| Formula | Case | Method | Result |
|---|---|---|---|
| alpha-gallium nitride | substitutional cadmium impurity at the gallium site paired with a substitutional magnesium impurity at the gallium site, charge -1, spin 1/2, about Cs symmetry, nucleus: Ga with 4 N at 1.93 to 1.96 Å, 5.12 Å from the atom with the most spin, mean of 2 alike | HSE06 | CQ(⁶⁹Ga) 4.64 MHz; asymmetry parameter η 0.86; net spin within the atom's Voronoi cell 0.002 electrons; integrated p spin density inside the atomic PAW sphere 0.001 electrons; integrated d spin density inside the atomic PAW sphere 0.002 electrons |
| monoclinic gallium oxide | substitutional aluminum impurity at the gallium site paired with a substitutional calcium impurity at the gallium site, charge 0, spin 1/2, on the Ga site with 6 O at a mean 2.00 Å and the Ga site with 6 O at a mean 2.00 Å, about C1 symmetry, nucleus: Ga with 4 O at 1.79 to 1.88 Å, 3.37 Å from the atom with the most spin | HSE06 | CQ(⁶⁹Ga) 23.4 MHz; asymmetry parameter η 0.33; net spin within the atom's Voronoi cell -0.002 electrons; integrated p spin density inside the atomic PAW sphere -0.001 electrons |